DFT results

Formula	Space group	System	Functional	Phonon frequency at 50% of cumulative κ_lat (grain size 100 nm) [cm⁻¹]	Phonon frequency at 90% of cumulative κ_lat (grain size 100 nm) [cm⁻¹]
orthorhombic CdSnSbAs	#24	at T = 300 K	r2SCAN+rVV10	41	100